Calculated properties

A neutral Sc monovacancy in orthorhombic perovskite scandium chromite (40-atom cell) was studied in r2SCAN+rVV10 (remark: not the ground state), where its total magnetic moment per cell equals 21 μB and its largest single-site spin moment (m_max) equals 2.309 μB. Sr substituting for Na in NaBTiO4 [I-4] (1 in 5) was studied in r2SCAN+rVV10, where its total magnetic moment per cell equals 1 μB and its largest single-site spin moment (m_max) equals 0.715 μB. Within DFT (LDA), a neutral Mg-on-Sn antisite in MgGa2SnN4 [Pm] (32-atom cell) (remark: doubtful: the moment doesn't fit the electron count, so bands are partly filled on this k-mesh) is found to have a total magnetic moment per cell of 1.854 μB and a largest single-site spin moment (m_max) of 0.599 μB. A Hf-on-Y substitution in NaYPO4F [C2/m, No. 12] (1 in 4) was studied in vdW-DF-cx, where its total magnetic moment per cell equals 1 μB. A Cu-on-Cd substitution in ordered Mg0.5Cd0.25Zn0.25Te [Amm2, No. 38] (1 in 4) was studied in WC (remark: doubtful), where its total magnetic moment per cell equals 0.122 μB and its largest single-site spin moment (m_max) equals 0.031 μB. A Sb-on-Mn substitution in Li2MnSnSe4 [I-4, No. 82] (1 in 4) was studied in DFT-PBEsol (remark: doubtful: the moment doesn't fit the electron count, so bands are partly filled on this k-mesh), where its total magnetic moment per cell equals 4.357 μB and its largest single-site spin moment (m_max) equals 4.125 μB. Within DFT-r2SCAN, a Lu-on-Y substitution in Y6IrO12 [R-3, No. 148] (1 in 12) is found to have a total magnetic moment per cell of 5.997 μB and a largest single-site spin moment (m_max) of 1.666 μB. Within rMGGAC, a neutral Sb vacancy (site 2 of 2) in Al5P2Sb3 [Imm2] (30-atom cell) is found to have a total magnetic moment per cell of 1 μB and a largest single-site spin moment (m_max) of 0.098 μB.